First-principles data

- (0001) W₄ReN₃ surface (space group P3m1): r²SCAN surface energy per unit area 2.15 J/m^2
- (211) Nb₃W surface (space group Fm3̄m): r²SCAN surface energy per unit area 2.84 J/m^2
- (110) InBi surface (space group P4/mmm): GGA-PBEsol surface energy per unit area 0.42 J/m^2
- (110) VO₂F surface (space group Pmmn): r2SCAN+rVV10 surface energy per unit area 0.11 J/m^2
- (201) HfTiNi₂Ge₂ surface (space group P4̄m2), spin-unpolarized: r²SCAN (remark: may be polar) surface energy per unit area 2.34 J/m^2
- (111) TiRe₂Al surface (space group Fm3̄m): r²SCAN surface energy per unit area 2.22 J/m^2
- Sc2GaAl (space group Fm-3m), (210) surface: r2SCAN+rVV10 surface energy per unit area 1.60 J/m^2
- (010) CaB₂C₁₄ surface (space group Imm2): r²SCAN surface energy per unit area 0.45 J/m^2
- (111) LiCuSe surface (space group F4̄3m): r²SCAN surface energy per unit area 0.33 J/m^2
- (123̄0) W₃MoRe₂C₆ surface (space group P6̄): r²SCAN surface energy per unit area 3.76 J/m^2
- (001) Bi₄Ta₆Nb₁₂O₁₃ surface (space group P4mm): r²SCAN surface energy per unit area 0.34 J/m^2
- (001) Cs₂Li₂HfO₄ surface (space group P4₂/mcm): r²SCAN (remark: perhaps lowered by a distortion) surface energy per unit area 1.24 J/m^2
- (110) Mg₂PtH surface (space group I4/mcm): r²SCAN surface energy per unit area 0.98 J/m^2
- (101) Be₂GeO₄ surface (space group I4̄2m): r²SCAN surface energy per unit area 0.85 J/m^2
- GaAl3As4 (space group P3m1), (10-10) surface: r²SCAN surface energy per unit area 0.72 J/m^2
- (NO)(BF₄) (space group P2₁2₁2₁), (001) facet: r2SCAN+rVV10 surface energy per unit area 0.22 J/m^2